DFT results

PBE gives neutral Al on the Ru site in tetragonal Al2Ru (space group I4/mmm) (27-atom cell, Ru-rich) a formation energy of 3.51 eV.